ZnCuSr2N in P4/mmm, #123 by HSE → density of states within about 0.2 eV of the Fermi level 0.577 states/eV per atom, shear modulus (Hill average) 25.32 GPa, Young's modulus (Hill average) 65.57 GPa, elastic constant C11 99.33 GPa, elastic constant C12 20.56 GPa, elastic constant C13 27.87 GPa
RhAuMnHf in F-43m, #216 by SCAN → density of states within about 0.2 eV of the Fermi level 0.545 states/eV per atom, mean Fermi velocity 6.385 10⁵ m/s, spin polarisation near the Fermi level -12.82 %, largest spin moment on one atom 4.175 μB
HgRuMo in I4mm, #107, on the lattice of MoRuAu by r²SCAN → density of states within about 0.2 eV of the Fermi level 0.561 states/eV per atom, mean Fermi velocity 3.536 10⁵ m/s
CuBiO4 in Cmmm, #65 by GGA-PBEsol → density of states within about 0.2 eV of the Fermi level 0.387 states/eV per atom
Ru2ZrHfSb2 in P-4m2, #115, +2.4% uniaxial strain along [110], other dimensions held by rVV10 → density of states within about 0.2 eV of the Fermi level 1.393 states/eV per atom, energy relative to the unstrained cell 7.205 meV/atom, uniaxial stress, positive in tension 4.344 GPa
Zn3Te2Se in Immm, #71 by HSE → density of states within about 0.2 eV of the Fermi level 0.210 states/eV per atom
ScLaS2 in P4/mmm, #123 by r²SCAN → density of states within about 0.2 eV of the Fermi level 0.655 states/eV per atom, mean Fermi velocity 5.603 10⁵ m/s, Drude plasma energy (mean over directions) 5.553 eV, Drude plasma energy (in the basal plane) 5.543 eV, Drude plasma energy (along c) 5.574 eV, resistivity times mean free path, ρλ (mean over directions) 10.58 10⁻¹⁶ Ω m²
Zr2S in P63/mmc, -1.5% uniaxial strain along [0001] by r2SCAN+SOC → density of states within about 0.2 eV of the Fermi level 0.362 states/eV per atom, energy relative to the unstrained cell 3.106 meV/atom, uniaxial stress, positive in tension -3.378 GPa
Al3GaN3As in P3m1, #156, -1.6% biaxial strain in the (0001) plane by DFT-LDA → density of states within about 0.2 eV of the Fermi level 0.190 states/eV per atom, mean in-plane stress, positive in tension -3.548 GPa
Ir3Nb in P6_3/mmc, #194 by r²SCAN → density of states within about 0.2 eV of the Fermi level 0.329 states/eV per atom
ZrAl2 in P6/mmm by LDA+SOC → density of states within about 0.2 eV of the Fermi level 0.403 states/eV per atom
Hf3ZrN2S2 in P3m1, on the lattice of Hf3ZrC2S2 by GGA-PBEsol → density of states within about 0.2 eV of the Fermi level 0.407 states/eV per atom